DFT results

| Compound | Space group | Case | Theory | Remark | Result |
|---|---|---|---|---|---|
| OH-terminated α-cristobalite SiO2(101), 4.9 single SiOH/nm² | - | reaction O-SiH2(NEt2)* → O-SiH3* + EtN=CHMe (β-hydride elimination; following O-H* + SiH2(NEt2)2 → O-SiH2(NEt2)* + HNEt2; the grafted Si is bonded to one O of the surface), 1.63 nm² cell | transition-state theory on RPBE//r2SCAN+rVV10 | not checked against measurements; a lower path may exist | log10 of the rate coefficient for crossing the barrier, in s⁻¹, at 100 °C -20.7; log10 of the rate coefficient for crossing the barrier, in s⁻¹, at 200 °C -13.7; log10 of the rate coefficient for crossing the barrier, in s⁻¹, at 300 °C -9.1; log10 of the rate coefficient for crossing the barrier, in s⁻¹, at 400 °C -5.8 |
| bare C54-TiSi2(001) vs. a-SiO2 (4.1 OH/nm²) | - | initial uptake of MoCl5 after the inhibitor aniline (100 Pa; a full layer wherever it stays), precursor at 10 Pa | transition-state theory on optB88-vdW//r2SCAN+rVV10 (no better than guessing on published processes) | r2SCAN+rVV10 missed its lab check on sticking probabilities; first steps on ideal surfaces, not a film's selectivity; one patch of a glass that a learned potential made; the limits are for a further step that takes 1 s or no time; the slab has a lower form; this approach missed its lab check on selectivity; uptake on SiO2 may be too low; uptake on TiSi2(001) is rough | lower limit of log10 of the uptake rate on TiSi2(001) over that on SiO2 at 250 °C -21.5; lower limit of log10 of the uptake rate on TiSi2(001) over that on SiO2 at 400 °C -18.3; lower limit of log10 of the uptake rate on TiSi2(001) over that on SiO2 at 550 °C -17.4; upper limit of log10 of the uptake rate on TiSi2(001) over that on SiO2 at 250 °C -16.6; upper limit of log10 of the uptake rate on TiSi2(001) over that on SiO2 at 400 °C -13.5; upper limit of log10 of the uptake rate on TiSi2(001) over that on SiO2 at 550 °C -11.1 |
| gas-phase reaction Pb(NMe2)2 → PbH(NMe2) + MeN=CH2 | - | - | ωB97M(2)//PBE0-D3(BJ) | not checked against measurements | ΔH‡ (298 K), one step 131.6 kJ/mol |
| bare Ru(0001) | - | surface Ru atom (bonded to 9 Ru, and to Ti and Br of the adsorbate; level with the adsorbate-free surface's top heavy atom; one of 4 alike) beside intact adsorbed TiBr4, coverage 0.99 per nm² | PBEsol ΔSCF on r2SCAN+rVV10 geometries | its lab check passed, but had no case like this; partly dissociated, with a bond stretched by over 18% | BE(Ru 3d5/2) relative to the Fermi edge with single-line experimental calibration 279.76 eV; Ru 3d5/2 CLS relative to the substrate component -0.23 eV |
| gas-phase dissociative ionization e⁻ + Te(tBu)F → Te(tBu) + F⁺ + 2 e⁻ | - | - | r2SCAN-D4//ωB97X-D3(BJ) | not checked against measurements | thermochemical threshold Eth(0 K) 21.14 eV |
| B2 NiAl | - | r2SCAN structure | r2SCAN | - | average carrier speed at the Fermi level 7.90 ×10⁵ m/s |
| calcium- and titanium-codoped wurtzite AlN, with 8.33% and 8.33% of cation sites occupied, respectively | - | (0001) film at +3% biaxial strain, one quasi-random Al40Ca4Ti4N48 cell | r2SCAN+rVV10 | - | mean Bader net atomic charge on aluminum 2.49 e; mean Bader net atomic charge on calcium 1.44 e; mean Bader net atomic charge on titanium 2.06 e; mean Bader net atomic charge on nitrogen -2.37 e |
| non-crystalline InGaZnO4 carrying 6.9 OH per nm² of surface | - | surface Zn atom (bonded to 3 O, and to Cl of the adsorbate; 3.3 Å below the adsorbate-free surface's top heavy atom) beside reacted GaCl3 (split into Cl2Ga (on O) and Cl (on Zn)), coverage 0.86 per nm² | HSE06 ΔSCF on r2SCAN+rVV10 geometries | its lab check passed, but had no case like this; one small patch, and a learned potential made the glass; the surface is metastable, as it has a lower form; other products may be lower | Zn 2p3/2 CLS relative to the substrate component 0.27 eV |
| NH2/NH-terminated amorphous Si3N4 (4.3 NH2/nm², 4.3 NH/nm²) | - | tricarbonyl(trimethylenemethane)ruthenium adsorbed on a full inhibitor layer of acetic acid (bound by AcOH + NH2* → C2H3O2* + NH3; 4.3 per nm²), 1.16 nm² cell | transition-state theory on HSE06-D3(BJ)//r2SCAN+rVV10 | not checked against measurements; one patch of a glass that a learned potential made; the slab has a lower form; with estimated vibrations | Arrhenius activation energy of molecular desorption at 250 °C 0.56 eV; log10 k_des (k_des in s⁻¹) for desorption of the intact molecule at 150 °C 10.9; log10 k_des (k_des in s⁻¹) for desorption of the intact molecule at 250 °C 12.2; log10 k_des (k_des in s⁻¹) for desorption of the intact molecule at 350 °C 13.0 |
| Nb-doped 2H-WSe2 (P63/mmc, 12.5% of W sites substituted, 2.0×10²¹ cm⁻³) | - | bulk layered crystal, periodic array of neutral dopants, at the undoped r2SCAN+rVV10 lattice, no spin-orbit coupling | LAK on r2SCAN+rVV10 geometries | the same calculation in HSE06 missed its lab check | optical effective mass along c of the undoped host in the rigid-band approximation at the same hole concentration 1.44 m₀; optical mass m*_opt normal to c (undoped host, rigid bands, same hole concentration) 0.738 m₀ |
| 4H-SiC | P63mc | Ta migration by the interstitial mechanism, path: the lowest for long-range travel within one plane, charge 0 | PBEsol | a rival form or path lies close; not checked against measurements | migration volume (positive if pressure raises the barrier) 3.5 Å^3 |
| gaseous SnS2⁻ | - | doublet, anion of: tin disulfide | ωB97X-D3(BJ) | - | centre-to-ligand Sn–S distance 2.271 Å; S–Sn–S angle 131 ° |
| amorphous In-Zn oxide (In:Zn = 1:3) | - | O atom (bonded to 1 In and 3 Zn; 3.72 Å from the defect) at interstitial H (charge +1; as a hydroxyl; nearest metals Zn at 2.5 Å, Zn at 2.5 Å, Zn at 2.6 Å, Zn at 2.6 Å and Zn at 2.6 Å) | r2SCAN | such values missed their lab check; a learned potential made the glass; includes a lasting rearrangement of the glass | nuclear quadrupole coupling constant C_Q of ¹⁷O -3.44 MHz; EFG asymmetry parameter η 0.28 |
| otherwise H-covered Si(001)-2×1 with rebonded SB steps | - | reaction SiHCl3(g) → SiHCl2* + Cl* (dissociative adsorption) at two neighbouring rebonded atoms at a step's foot (bare Si and bare Si), 4.73 nm² cell | transition-state theory on RPBE//r2SCAN+rVV10 | r2SCAN+rVV10 missed its lab check on barriers; a barrierless path may exist; a lower path may exist | log10 r (r in s⁻¹ per free site), from the gas phase at 1 Torr and 400 °C -1.9; log10 r (r in s⁻¹ per free site), from the gas phase at 1 Torr and 600 °C -1.0; log10 r (r in s⁻¹ per free site), from the gas phase at 1 Torr and 800 °C -0.3; log10 r (r in s⁻¹ per free site), from the gas phase at 1 Torr and 1000 °C 0.1 |
| organosilicate glass (SiCOH) with CH2 as a quarter of its bridges (modelled as Si32C16O48H32) | - | one HF molecule, at one cell's lowest site, centred 2.38 Å from the nearest atom of the undisturbed glass, closest contact H to O 1.61 Å | PBE0-D3(BJ) on r2SCAN+rVV10 geometries | not checked against measurements; the glass is a bond-switching model | solution energy E_sol (gas-phase reference, negative = bound) -0.46 eV |
| HfO2/SiO2 on Si(001) | - | Si atom (bonded to 4 Si at 2.35 to 2.36 Å; 7.2 Å into the Si from the Si/SiO2 interface at the channel's upper face) in a stack | PBEsol ΔSCF on HSE06 geometries | atoms' shifts narrowly missed their lab check; one small model of the interface; the frozen core made Si's shifts 12% too large in test molecules | ΔEB(Si 2p) referenced to the average line position inside the silicon 0.00 eV; initial-state contribution to the Si 2p core-level shift relative to the mean line inside the Si 0.00 eV; final-state (relaxation) component of the Si 2p chemical shift referenced to the mean peak position inside the silicon 0.00 eV |